| Crystal | Symmetry | Method | Remark | Result | measured |
|---|---|---|---|---|---|
| hcp Ni | P63/mmc | MEAM (force field) | - | c44 75.13 GPa; VRH Poisson's ratio 0.283; longitudinal sound speed in the polycrystalline material 5.930 km s⁻¹; transverse elastic wave velocity in the polycrystal 3.260 km s⁻¹; Debye characteristic temperature from elastic data 487.4 K | Ni (Fm-3m): longitudinal speed of sound = 5850 m/s; Ni (fcc, Fm-3m): Poisson's ratio = 0.3, transverse speed of sound = 3080 m/s, Debye temperature = 375 K (mean value) |
| W2Re2S7Te | Pm | rev-vdW-DF2 | - | mean density of states in a window of roughly ±0.4 eV centred on E_F 0.466 states/eV per atom | - |
| Cs2PoI6 | Fm-3m | DFT (r2SCAN) | without LO-TO splitting | top zone-centre optical mode 137 cm-1 | - |
| SnS | P2_1/m | r2SCAN-L | - | theoretical E_gap 0.69 eV | SnS (Pnma): band gap = 1.08 eV (300 K, optical absorption) |